{"compound": "cubic IrAl", "space_group": "Pm3̄m, No. 221", "system": "bromine interstitial defect (Brᵢ), p(HBr) = p(H₂) = 1 bar, assuming no compound formation", "method": "RPBE on rescaled r2SCAN geometries", "remark": "not checked against measurements; the real crystal is probably full of vacancies, unlike this ideal one; the small cell strains the interstitial, raising its energy", "common logarithm of the equilibrium Br-to-host atom ratio in solid solution at 100 °C": -149.2, "common logarithm of the equilibrium Br-to-host atom ratio in solid solution at 400 °C": -84.8, "common logarithm of the equilibrium Br-to-host atom ratio in solid solution at 800 °C": -54.8}
{"compound": "tetragonal TiAl₃", "space_group": "I4/mmm, No. 139", "system": "bromine interstitial defect (Brᵢ), Br_Al plus the kicked-out Al atom, p_Br₂ = 1 bar, competing compounds not considered", "method": "r2SCAN+rVV10 on rescaled r2SCAN geometries", "remark": "not checked against measurements", "common logarithm of the equilibrium Br-to-host atom ratio in solid solution at 100 °C": -65.2, "common logarithm of the equilibrium Br-to-host atom ratio in solid solution at 400 °C": -38.0, "common logarithm of the equilibrium Br-to-host atom ratio in solid solution at 800 °C": -25.3}
{"compound": "cubic TaC", "space_group": "Fm3̄m, No. 225", "system": "bromine interstitial defect (Brᵢ), Br on the C site with the host atom pushed off it, p(HBr) = p(H₂) = 1 bar, assuming no compound formation", "method": "r2SCAN+rVV10 on rescaled r2SCAN geometries", "remark": "not checked against measurements; the small cell strains the interstitial, raising its energy", "common logarithm of the equilibrium Br-to-host atom ratio in solid solution at 100 °C": -151.9, "common logarithm of the equilibrium Br-to-host atom ratio in solid solution at 400 °C": -86.3, "common logarithm of the equilibrium Br-to-host atom ratio in solid solution at 800 °C": -55.9}
{"compound": "RhSi", "space_group": "Pnma", "system": "interstitial Br, Br takes a site of Si and pushes that atom out, under 1 bar each of HBr and H2, if no compound forms", "method": "DFT-r2SCAN", "remark": "not checked against measurements; the lowest interstitial has a host atom off its site, which may take a high barrier to reach; the small cell strains the interstitial, raising its energy", "common logarithm of the equilibrium Br-to-host atom ratio in solid solution at 100 °C": -88.0, "common logarithm of the equilibrium Br-to-host atom ratio in solid solution at 400 °C": -51.0, "common logarithm of the equilibrium Br-to-host atom ratio in solid solution at 800 °C": -33.7}
{"compound": "cubic CoAl", "space_group": "Pm3̄m, No. 221", "system": "bromine interstitial defect (Brᵢ), p(HBr) = p(H₂) = 1 bar, assuming no compound formation", "method": "RPBE on rescaled r2SCAN geometries", "remark": "not checked against measurements; run without spin, though r2SCAN would give the crystal moments; the small cell strains the interstitial, raising its energy", "common logarithm of the equilibrium Br-to-host atom ratio in solid solution at 100 °C": -139.8, "common logarithm of the equilibrium Br-to-host atom ratio in solid solution at 400 °C": -79.7, "common logarithm of the equilibrium Br-to-host atom ratio in solid solution at 800 °C": -51.8}
{"compound": "Ni2Al3", "space_group": "P-3m1", "system": "interstitial Br, Br takes a site of Ni and pushes that atom out, under 1 bar of Br2, if no compound forms", "method": "DFT-r2SCAN", "remark": "not checked against measurements; the lowest interstitial has a host atom off its site, which may take a high barrier to reach", "common logarithm of the equilibrium Br-to-host atom ratio in solid solution at 100 °C": -50.4, "common logarithm of the equilibrium Br-to-host atom ratio in solid solution at 400 °C": -29.8, "common logarithm of the equilibrium Br-to-host atom ratio in solid solution at 800 °C": -20.1}